First-principles data

According to DFT-r2SCAN, the (11-21) surface plane of AsMnNi (P-62m) has an E_ads(H) from r2SCAN of -0.61 eV, an E_ads(O) from r2SCAN of -0.46 eV and an E_ads(H) − E_ads(O) (r2SCAN) of -0.16 eV.
According to DFT-r2SCAN, the (111) surface of Ag2Zn3 (C2/m) has an E_ads(H) from r2SCAN of 0.076 eV, an E_ads of CO (r2SCAN) of -0.23 eV and a ΔE(H*) − ΔE(CO*) computed with r2SCAN of 0.30 eV.
At the DFT-r2SCAN level, the (11-21) surface plane of FeGeSc (P-62m) shows an E_ads(H) from r2SCAN of -1.119 eV.
According to DFT-r2SCAN, the (110) surface plane of GeTa (Pnma) (slab: large) has an E_ads(H) from r2SCAN of -0.265 eV.